{"formula": "amorphous InGaZnO4 of low density (5.24 g/cm³)", "case": "O atom (bonded to 1 In and 2 Zn; to 2 In and 2 Zn without the defect; 3.22 Å from the defect) at an O vacancy (charge 0; the missing O was bonded to 3 In and 1 Zn; nearest metals In at 1.5 Å, In at 2.0 Å, Zn at 2.8 Å, In at 2.8 Å and In at 3.3 Å)", "xc": "LAK on r2SCAN geometries", "remark": "such values missed their lab check; a learned potential made the glass", "quadrupole coupling C_Q of ¹⁷O [MHz]": 4.25}